Calculated properties

Formula & System & Method & Remark & Quadrupole coupling constant C_Q of ¹¹⁵In [MHz] \\
\hline
a-InGaZnO$_{4}$ at a low density of 4.75 g/cm³ & In atom (bonded to 5 O; 3.41 Å from the defect) at interstitial H (charge -1; as H on metal; nearest metals Zn at 1.7 Å, In at 1.9 Å, In at 3.4 Å, Zn at 3.5 Å and Ga at 3.5 Å) & LAK on r2SCAN geometries & such values missed their lab check, which had only other elements; a learned potential made the glass; usually not the lowest form at this charge; includes a lasting rearrangement of the glass & 394 \\